Computed values

PBEsol+DMFT predicts that orthorhombic CrFe2Pd2 (Fmmm) has a computed band-gap energy of 0.0 eV. M11 predicts that tetragonal CuAlTe2 (I-42d) (-2.4% biaxial strain in the (001) plane, other dimensions held) has a computed band-gap energy of 6.5 eV. Experimentally, unstrained CuAlTe2 (I-42d) has a band gap of 2.06 eV (approximate). optB88-vdW predicts that monoclinic Pb2SnZnTe4 (Pm) has a computed band-gap energy of 0.6 eV. DFT-HSE06 gives rock-salt HfN (Fm-3m) (+5.4% shear strain between [001] and [110]) a computed band-gap energy of 0.0 eV. Measurements on unstrained HfN (Fm-3m) find a band gap of 0 eV (a metal, no gap). r2SCAN-L predicts that orthorhombic WMo3 (Immm) has a computed band-gap energy of 0.0 eV. RS-DDH gives MgLa2HfO6 (R3) a computed band-gap energy of 6.9 eV. TASK gives CaBr3 (P-1) (on the lattice of SrBr3) a computed band-gap energy of 2.3 eV. DFT-HSE06 gives hexagonal NiTaP2 (P63/mmc) a computed band-gap energy of 0.0 eV. HISS+SOC gives tetragonal Zn4Se3Te (I-42m) a computed band-gap energy of 2.4 eV. mBJ gives In3GaAsPSb2 (Cm) (-0.5% biaxial strain in the (001) plane) a computed band-gap energy of 0.2 eV. DFT-HSE06 predicts that tetragonal YRh2NiB (P4/mmm) (+2% uniaxial strain along [100]) has a computed band-gap energy of 0.0 eV. DFT-r2SCAN predicts that trigonal Sc2AlGaW2O12 (P-3) has a computed band-gap energy of 2.7 eV. DFT-r2SCAN gives monoclinic Y2ScPt6Pd3 (C2/m) (-1.5% biaxial strain in the (010) plane) a computed band-gap energy of 0.0 eV. DFT-r2SCAN gives HfSn3S8 (R-3m) a computed band-gap energy of 1.0 eV. r2SCAN0 gives SrCaO2 (P4/mmm) a computed band-gap energy of 6.0 eV. HSE12 predicts that hexagonal Sc3O (P63/mcm) has a computed band-gap energy of 0.0 eV. B1WC gives cinnabar-type CdTe a computed band-gap energy of 1.0 eV. When CdTe (phase not stated) is measured, the band gap is 1.5 eV (bulk crystal). DFT-HSE06 predicts that In3GaN4 (P-43m) has a computed band-gap energy of 1.0 eV. DFT-HSE06 gives LaCuSn (P63mc) (remark: doubtful) a computed band-gap energy of 0.0 eV. DFT-PBEsol predicts that trigonal Hf2N2S (P-3m1) (+1.5% uniaxial strain along [0001]) has a computed band-gap energy of 0.9 eV. DFT-PBEsol gives CsCl-type TiRu (-4.5% uniaxial strain along [111]) a computed band-gap energy of 0.0 eV. Measurements on unstrained TiRu (B2, Pm-3m) find a band gap of 0 eV (a metal, no gap). DFT-HSE06 gives BaTa2O6 (P-31m) (+3% biaxial strain in the (11-20) plane, other dimensions held) a computed band-gap energy of 5.8 eV. Measurements on unstrained BaTa2O6 (orthorhombic) find a band gap of 4.1 eV. DFT-r2SCAN gives K2Sn2Se5S (P1) a computed band-gap energy of 1.3 eV. DD-r2SCANH gives tetragonal CuCd2GaSe4 (I-4) (-1.2% biaxial strain in the (110) plane) a computed band-gap energy of 1.3 eV.